{"compound": "SnV2S5Te", "space_group": "P3m1, no. 156", "system": "+1.5% (0001) biaxial strain, out-of-plane dimension fixed", "method": "r²SCAN+D3(BJ)", "mean distance to the nearest neighbour [Å]": 2.499, "shortest distance from V to its first shell of neighbours [Å]": 2.364, "longest distance from V to its first shell of neighbours [Å]": 2.446}
{"compound": "Al6PSb5", "space_group": "Pmmm, no. 47", "method": "PBEsol", "formation energy [eV per atom]": 0.13}
{"compound": "BaRuSbO6", "space_group": "P312", "method": "PBEsol", "density of states within about 0.2 eV of the Fermi level [states/eV per atom]": 0.263, "spin polarisation near the Fermi level [%]": 74.34, "largest spin moment on one atom [μB]": 1.857}
{"compound": "Ir2Al3", "space_group": "I4/mmm", "method": "r²SCAN", "density [g/cm³]": 11.13, "mean distance to the nearest neighbour [Å]": 2.580, "lattice constant a [Å]": 3.159, "mean distance from the Ir site to its 8 nearest neighbours [Å]": 2.620}
{"compound": "Y4SeTe2", "space_group": "R-3m, no. 166", "method": "LDA", "volume [Å³ per atom]": 27.0}
{"compound": "AlGa4NSb4", "space_group": "R3m, no. 160", "method": "MS1", "computed band gap [eV]": 0.00}
{"compound": "LiSr2AgP2", "space_group": "P-6m2, no. 187", "method": "SevenNet-0 (machine-learned potential)", "lowest optical phonon at the zone centre (negative if imaginary) [cm⁻¹]": 70.34}
{"compound": "Ge2Si11C", "space_group": "Imm2, no. 44", "system": "under 12 GPa", "method": "MACE-MPA-0 (machine-learned potential)", "volume [Å³ per atom]": 17.2}
{"compound": "LiAgBi2Se4", "space_group": "P2/m, no. 10", "method": "PET-OMat-S (machine-learned potential)", "formation energy [eV per atom]": -0.48}
{"compound": "SrMg2Hg6", "space_group": "Immm", "method": "HSE06", "volume [Å³ per atom]": 25.3}
{"compound": "PbCdSTe", "space_group": "R3m, no. 160", "method": "N12-SX", "computed band gap [eV]": 1.13}
{"compound": "Li2YLuS4", "space_group": "I-4m2, no. 119", "method": "r²SCAN-L", "median energy of the optical transitions [eV]": 6.180}